Calculated properties

monoclinic Al2Ge2O7(11-1) contacted by cubic Pt(111) was studied in r2SCAN+rVV10 with HSE06 band edges (remark: this method failed a lab check: a barrier's change between two metals on one substrate), where its Schottky barrier to the conduction band equals 1.92 eV and its Schottky barrier to the valence band equals 3.74 eV.
Within r2SCAN+rVV10 with HSE06 band edges, cubic Cs2TeCl6(100) contacted by tetragonal HfSiS(001), coincidence cell 2 (remark: this method failed a lab check: a barrier's change between two metals on one substrate) is found to have a Schottky barrier to the conduction band of 1.96 eV and a Schottky barrier to the valence band of 1.23 eV.